bare monoclinic HfO2(001), Xe atom (bonded to 2 F) of intact adsorbed XeF2, coverage 0.95 per nm² by r2SCAN ΔSCF on r2SCAN+rVV10 geometries (remark: not checked against measurements; the surface is metastable, as it has a lower form; at best metastable, as a reacted form is lower; less sure, as electrons probably drifted into a level that the hole pulls down) -> xenon 3d5/2 core-electron binding energy shift (ΔCEBE) from Xe bonded to 2 F in gaseous XeF2 -1.61 eV, Xe 3d5/2 BE shift due to final-state effects, referenced to Xe with 2 bonded F neighbors in XeF2 vapor -2.40 eV